According to hybrid DFT (HSE06), AlCoFe₂C (P4/mmm) (at 6 GPa) has a DOS near E_F (about ±0.2 eV) of 0.235 states/eV per atom, a spin polarization around the Fermi energy of -26.60 % and a maximum site-projected spin moment of 2.329 μ_B.

At the LAK level, Al₄NiMoRu₂ (P4mm) shows a DOS near E_F (about ±0.2 eV) of 0.529 states/eV per atom.

At the AM05 level, Sn₂InNi₆ (C2/m) shows a DOS near E_F (about ±0.2 eV) of 0.731 states/eV per atom.

At the hybrid DFT (HSE06) level, Ni₂RhTa (P4/mmm) shows a DOS near E_F (about ±0.2 eV) of 0.165 states/eV per atom, an average Fermi velocity of 4.331 10⁵ m/s, a G_H of 124.1 GPa, a VRH-averaged elastic modulus E of 320.6 GPa, a c11 of 391.1 GPa and a c12 of 218.3 GPa.

According to DFT (r2SCAN), TaAu5 (P4/mmm) (+0.75% uniaxial strain along [100]) has a DOS near E_F (about ±0.2 eV) of 0.419 states/eV per atom, a strain energy E_s of 0.292 meV/atom and a uniaxial stress (tension positive) of 0.819 GPa.

At the rSCAN level, AlPt₂Ca (P4/mmm) shows a DOS near E_F (about ±0.2 eV) of 0.376 states/eV per atom.

According to DFT-PBEsol, In2Bi3Sb (P-6m2) (-3% uniaxial strain along [0001]) (remark: doubtful: the k-mesh, or the interpolation on it, may be too coarse) has a DOS near E_F (about ±0.2 eV) of 0.492 states/eV per atom, a strain energy E_s of 8.626 meV/atom and a uniaxial stress (tension positive) of -3.620 GPa.

According to optB88-vdW, SrNbSb2 (R-3m) has a DOS near E_F (about ±0.2 eV) of 0.731 states/eV per atom and an average Fermi velocity of 2.900 10⁵ m/s.